HSE06 gives a substitutional Co atom in diamond (C) (charge 0, spin 1/2, about C2v symmetry, nucleus: Co with 4 C at 1.73 to 1.75 Å, part of the defect and with the most spin) (remark: transition-metal guests' couplings missed their lab check; the orbital term is left out, and may be large) an A_iso(⁵⁹Co) of -30.9 MHz and an anisotropic ⁵⁹Co hyperfine parameter b (A∥ = a + 2b) of -136 MHz.